We ran r²SCAN+rVV10 on CsBeCrTe3 (Cmcm) and found that its site moments (Cr) is 3.25 μB. We ran r²SCAN+U+rVV10 on LiFeI4 (P-42c) and found that its volume is 37.9 Å³ per atom. We ran r²SCAN on RbAc(SO4)2 (P-1) and found that its field gradient Vzz (Rb) is 3.79 ×10²¹ V/m², its field gradient's asymmetry (Rb) is 0.33, its quadrupole coupling size (Rb) is 12.2 MHz, its highest NQR line (Rb) is 6.23 MHz, its field gradient Vzz (Ac) is -13.9 ×10²¹ V/m² and its field gradient's asymmetry (Ac) is 0.76. We ran r²SCAN on CaYSi4 (Immm) and found that its absorption of a small sphere in water (400 to 700 nm) is 19 μm²/μm³ and its absorption of a small sphere in water (700 to 1350 nm) is 4.0 μm²/μm³. We ran r²SCAN on Ba3Sr8Ca (P-31m) and found that its net magnetic moment is 0.00 μB per atom. We ran r²SCAN on Ba3Rh2Au2 (C2/m) (remark: metallic, and in good metals electrons carry most of the heat) and found that its bulk over shear modulus is 2.36, its longitudinal sound speed is 2.84 km/s, its transverse sound speed is 1.48 km/s, its mean sound speed is 1.65 km/s, its Debye temperature is 158 K and its minimum lattice thermal conductivity is 0.33 W/(m K). We ran r²SCAN on CrPd4PtP (P4/mmm) and found that its site moments (Cr) is 3.43 μB and its site moments (P) is -0.03 μB. When C12H12Br6N6Re (P-1) is calculated with r²SCAN+rVV10, the nearest neighbours (N–H) is 1.02 Å, the nearest neighbours (C–H) is 1.08 Å, the nearest neighbours (N–N) is 1.31 Å, the nearest neighbours (C–N) is 1.36 Å, the nearest neighbours (H–Br) is 2.48 Å and the nearest neighbours (Re–Br) is 2.51 Å. We ran r²SCAN on RuZn (P4/nmm) and found that its quadrupole coupling size (Zn) is 3.35 MHz and its highest NQR line (Zn) is 1.00 MHz. When ScMgHfFe (P4mm) is calculated with r²SCAN, the calculated band gap with spin-orbit coupling is 0.00 eV. We ran r²SCAN on CdAlIO6 (P-31c) and found that its mean Bader basin volume (Cd) is 14.4 Å³, its mean Bader basin volume (Al) is 3.2 Å³, its mean Bader basin volume (I) is 8.4 Å³ and its mean Bader basin volume (O) is 13.3 Å³. When Ta3V3Ir2 (Pmm2) is calculated with r²SCAN, the mean interband ε2 from 800 to 2500 nm is 58. When Zr4PtAu3 (Cm) is calculated with r²SCAN, the volume is 20.1 Å³ per atom. We ran r²SCAN on ScMgRh (I4mm) and found that its permittivity at 633 nm (ε1) is 0.26 and its permittivity at 633 nm (ε2) is 13. We ran r²SCAN on Cs3TeF8 (I-42m) and found that its electrons per atom (filled shells, F 2p) is 5.6 and its band centre from the valence band top (filled shells, F 2p) is -3.79 eV. When Mg3HgO4 (Pmn21) is calculated with r²SCAN, the energy above hull is 128 meV/atom, the cohesive energy is 4.32 eV/atom, the density is 5.36 g/cm³ and the formation energy with spin-orbit coupling is -2.204 eV/atom. When Ti5TaRu4 (P4/mmm) is calculated with r²SCAN, the bulk modulus is 209 GPa. We ran r²SCAN on Ti6VGa (Amm2) and found that its field gradient Vzz (V) is -2.46 ×10²¹ V/m², its field gradient's asymmetry (V) is 0.50, its quadrupole coupling size (V) is 3.10 MHz, its highest NQR line (V) is 0.647 MHz, its field gradient Vzz (Ga) is -1.03 ×10²¹ V/m² and its field gradient's asymmetry (Ga) is 0.72. When Sc2ZnC (P6_3/mmc) is calculated with r²SCAN, the electrons per atom (filled shells, Sc 3d) is 1.8, the electrons per atom (filled shells, Zn 3d) is 10, the band centre from the Fermi level (filled shells, Zn 3d) is -7.26 eV, the electrons per atom (filled shells, C 2p) is 3.5 and the band centre from the Fermi level (filled shells, C 2p) is -2.30 eV. We ran r²SCAN shifted to the HSE06 gap on KNaHfF6 (P-31c) and found that its onset of direct absorption at 1 per μm is 9.60 eV, its calculated onset above band gap is 0.19 eV, its onset of direct absorption at 10 per μm is 10.15 eV, its direct absorption at 589 nm is 0.00 per μm and its efficiency of an ideal solar cell 0.5 μm thick by direct absorption is 0.0 %. We ran r²SCAN shifted to the HSE06 gap on Li3LaCe2S6 (C2/m) and found that its refractive index at 589 nm (perpendicular to the ab plane) is 2.16, its refractive index at 589 nm (along a) is 2.28 and its refractive index at 589 nm (along b) is 2.28. We ran r²SCAN+U on CoMn2Ti3(PO4)6 (P1) and found that its electron mass (at 2° from [111]) is 23 m_e. When Y2CoRuZn (Imm2) is calculated with r²SCAN, the formation energy is -0.28 eV per atom. When KFeTc2O8 (C2/m) is calculated with r²SCAN+U, the reflectance (450 nm) is 13 %, the reflectance (550 nm) is 11 %, the reflectance (633 nm) is 9 % and the reflectance (650 nm) is 9 %.